Hf2ZrO6(102) (P42/nmc, tetragonal), against: GaN / band alignment (HSE06, as a correction to r2SCAN) (remark: about 0.6 eV more on a face of like energy) / Ev(GaN) − Ev at the HSE06 level 1.23 eV